compound & functional & remark & thermochemical reaction threshold ΔE(0 K) [eV] \\
\hline
ion-pair production in the gas phase (e + GeOBr → GeO⁺ + Br⁻ + e) & ωB97M-V//ωB97X-D3(BJ) & not checked against measurements & 8.24 \\
gas-phase reaction e + W(CO)₄(NH₃) → CO⁺ + W(CO)₃(NH₃) + 2e & ωB97M-V//ωB97X-D3(BJ) & not checked against measurements & 15.94 \\
gas-phase ion-pair formation e⁻ + pyrrolidine → NC4H8⁺ (rearranged) + H⁻ + e⁻ & B2GP-PLYP-D3(BJ)//ωB97X-D3(BJ) & not checked against measurements & 8.44 \\
the gas-phase ion-pair formation e⁻ + InBr3 → InBr2⁺ + Br⁻ + e⁻ & ωB97M-V//ωB97X-D3(BJ) & not checked against measurements & 7.67 \\
the gas-phase ion-pair formation e⁻ + SiBrI2 → SiBrI⁺ + I⁻ + e⁻ & PBE0-D3(BJ)//ωB97X-D3(BJ) & not checked against measurements & 7.57 \\
dissociative electron ionisation of an isolated PO₂Cl molecule into POCl⁺, atomic oxygen and 2 outgoing electrons & B2GP-PLYP-D3(BJ)//ωB97X-D3(BJ) & not checked against measurements & 15.78 \\
the gas-phase dissociative ionization e⁻ + InH2(NH3) → InH2⁺ + NH3 + 2 e⁻ & B2GP-PLYP-D3(BJ)//ωB97X-D3(BJ) & not checked against measurements & 7.23 \\
the gas-phase ion-pair formation e⁻ + BH(NEt2) → BH⁻ + NEt2⁺ (rearranged) + e⁻ & r2SCAN-D4//ωB97X-D3(BJ) & not checked against measurements & 9.62 \\
Hf(SiCl₃)Cl₂⁻ formation by electron attachment to gas-phase Hf(SiCl₃)Cl₃ with loss of a neutral chlorine atom & B2GP-PLYP-D3(BJ)//ωB97X-D3(BJ) & not checked against measurements & 3.47 \\
the gas-phase dissociative ionization e⁻ + HfH(NMe2)3 → HfH(NMe2)2 + NMe2⁺ + 2 e⁻ & ωB97M-V//ωB97X-D3(BJ) & not checked against measurements; a ground state's spin is unsure; the ion is taken intact, though it has a lower isomer & 13.14 \\
gas-phase dissociative ionization e⁻ + GaH(NMe2)2 → Ga(NMe2)2 + H⁺ + 2 e⁻ & PBE0-D3(BJ)//ωB97X-D3(BJ) & not checked against measurements & 16.98 \\
ion-pair production in the gas phase (e + SiCl₂Br₂ → SiClBr₂⁺ + Cl⁻ + e) & CCSD(T)//ωB97X-D3(BJ) & not checked against measurements & 8.69 \\